DFT results

the Cu5Pt4Co (001) surface (space group No. 2) (11.3 Å slab) was studied in EAM (force field), where its surface energy σ equals 2.69 J/m2.

the RuUB4 (010) surface (space group No. 65) (9.3 Å slab) was studied in HISS (remark: doubtful: it includes the strain energy of another functional's geometry), where its surface energy σ equals 3.06 J/m2.

Within OFR2, the Pd5Se (100) surface (space group No. 12) (15.4 Å slab) (remark: doubtful: it includes the strain energy of another functional's geometry) is found to have a surface energy σ of 1.41 J/m2.

Within DFT-HSE06, the Ni2Pt6Nb (100) surface (space group No. 12) (5.5 Å slab) (remark: doubtful: it includes the strain energy of another functional's geometry) is found to have a surface energy σ of 1.82 J/m2.

the Al4Co3 (0001) surface (space group No. 166) (6.4 Å slab) was studied in HSE03 (remark: doubtful: it includes the strain energy of another functional's geometry), where its surface energy σ equals 1.82 J/m2.

Within PBEsol+SOC, the Sn2Cu2Pr (100) surface (space group No. 129) (4.4 Å slab) is found to have a surface energy σ of 1.00 J/m2.

Within r2SCAN+SOC, the (100) surface of Cd4ZnSeTe4 (space group I-4m2) (9.0 Å film) (remark: doubtful: it includes the strain energy of another functional's geometry) is found to have a surface energy σ of 0.28 J/m2.

Within DFT-PBEsol, the Hg3Cs2Ge2S8 (001) surface (space group No. 2) (8.5 Å slab) is found to have a surface energy σ of 0.32 J/m2.

Within DFT-r2SCAN, the TcCoSr2O6 (100) surface (space group No. 87) (8.2 Å slab) (remark: not the ground state) is found to have a surface energy σ of 1.01 J/m2.

Within DFT-HSE06, the (10-10) surface of SrAgIn (space group P-62m) (13.5 Å film) (remark: doubtful: it includes the strain energy of another functional's geometry) is found to have a surface energy σ of 0.66 J/m2.

Within SevenNet-0 (machine-learned potential), the AlCu3Co (110) surface (space group No. 107) (7.5 Å slab) is found to have a surface energy σ of 1.41 J/m2.

Within DFT-PBEsol, the AlZn3Ca (100) surface (space group No. 107) (6.2 Å slab) is found to have a surface energy σ of 1.06 J/m2.